Computed values

formula	symmetry	method	enthalpy of formation [eV atom⁻¹]
In6P2NAs3	P31m, trigonal	MACE-MPA-0 (machine-learned potential)	-0.14
In3ScAl2N6	Cm, monoclinic	PET-OMAD-S (machine-learned potential)	-0.73
Sb2CS	R3m, rhombohedral	PET-MAD-S 1.6 (machine-learned potential)	0.73
L11 NiCu	-	PBEsol	0.01